DFT results

compound & space group & system & theory & remark & result & expt. \\
\hline
zincblende Si$_{0.5}$Ge$_{0.5}$ & No. 216 & Au replacing Si (Au$_{\mathrm{Si}}$), with 6.25% gold & HSE06 hybrid DFT & doubtful: a hybrid seldom loses a moment, so this one has probably kept a false state from its start & computed largest gap near E$_{F}$ 0.320 eV; computed HOMO-LUMO energy gap ΔE$_{HL}$ 0.000 eV; total spin moment m$_{s}$ of the cell 0.000 μ_B; maximum atom-resolved spin moment 0.000 μ_B & Si0.5Ge0.5 (alloy, amorphous): optical gap 1.45 eV (film, hydrogenated a-Si,Ge:H, about 50 at.% Ge, glow discharge, Tauc plot) \\
IrZnGa4 & I4/mcm & neutral H interstitial, 24-atom cell & r2SCAN meta-GGA & - & largest displacement of a host atom 0.226 angstrom & - \\
MoW$_{8}$Nb$_{2}$(001) surface & No. 12 & thickness t = 20.5 Å & r2SCAN meta-GGA & - & work function φ 3.91 eV & - \\
TiNa$_{2}$O$_{3}$ & - & (001)-oriented film, thickness ~8 Å, Ag replacing the outermost Na atoms & DFT (PBEsol) & - & VBM depth below vacuum 6.17 eV & - \\
TiPt4 & - & (001) film, about 14 Å thick (on the ordered crystal's own axes), with Ni for the outermost Pt & DFT (PBEsol) & - & mean density of states in a window of roughly ±0.2 eV centred on E$_{F}$ 0.932 states/eV per atom & - \\
In$_{2}$AgAu$_{6}$(100) surface & No. 136 & thickness t = 13.3 Å & r2SCAN meta-GGA & - & E$_{surf}$ 0.95 J m-2 & - \\
ZnCd$_{3}$S$_{3}$Se & No. 38 & Al replacing Zn (Al$_{\mathrm{Zn}}$), 1 of 4 replaced & r2SCAN meta-GGA & - & computed largest gap near E$_{F}$ 1.203 eV; computed HOMO-LUMO energy gap ΔE$_{HL}$ 0.000 eV & - \\
SnPbSe$_{2}$ & No. 166 & - & HSE06 hybrid DFT & - & computed HOMO-LUMO energy gap ΔE$_{HL}$ 0.175 eV & - \\
Al$_{4}$PAsSb$_{2}$(010) surface & No. 8 & thickness t = 4.1 Å & HSEsol & - & VBM depth below vacuum 5.90 eV & - \\
NiMnIn$_{2}$O$_{6}$(010) surface & No. 14 & thickness t = 8.0 Å & vdW-DF2 & - & maximum atom-resolved spin moment 2.751 μ_B & - \\
Zn$_{2}$Hg$_{2}$S$_{3}$Se & No. 6 & - & HSE06 hybrid DFT & - & computed largest gap near E$_{F}$ 1.284 eV; computed HOMO-LUMO energy gap ΔE$_{HL}$ 1.284 eV & - \\
GaAlS$_{2}$Se & No. 8 & - & HSE06 hybrid DFT & - & average volume per atom 23.1 A^3/atom & - \\